Simulation summary

rSCAN predicts that TlV2Nb3 in Cmmm, no. 65 (remark: doubtful: it includes the strain energy of another functional's geometry) has a ΔE_mix vs. Cmmm V5Tl and Cmmm Nb5Tl of 67.36 meV/atom.